Computed values

| crystal | symmetry | system | theory | defect formation enthalpy ΔH<sub>f</sub> [eV] |
|---|---|---|---|---|
| lanthanum titanium germanide LaTiGe | No. 129 | neutral La vacancy (V<sub>La</sub>), La-rich regime | r²SCAN | 2.9 |
| calcium iridium silicide Ca<sub>2</sub>Ir<sub>2</sub>Si | No. 15 | neutral Ir vacancy (V<sub>Ir</sub>), Ir-rich regime | r²SCAN | 2.5 |
| Sr4RuO6 | R-3c | neutral O vacancy, O-rich | r²SCAN | 4.9 |
| intermetallic Pd<sub>5</sub>Al<sub>3</sub> | No. 55 | neutral Al vacancy (V<sub>Al</sub>), Wyckoff position 4h (0.16, 0.86, 0.5), in the Al-rich limit | r²SCAN | 2.2 |